Σ5 (210)[001] symmetric tilt grain boundary in fcc Ir, pulled along its normal at 0 K with the lateral lattice held, 30-site bicrystal 3.9 Å across at its narrowest with boundaries 13 Å apart, 450 eV cutoff, strain counted from the clean bicrystal's length / DFT-r2SCAN (remark: a rearranged structure's, as it gave way in part first, so it may depend much on the loading steps) / distance between the Ir-Ir neighbours that the load stretches most (at the highest stress): 3.95 Å / radius of the largest void, to the nearest nucleus (at the highest stress): 2.1 Å / largest lateral slip between neighbouring atoms (at the highest stress): 1.1 Å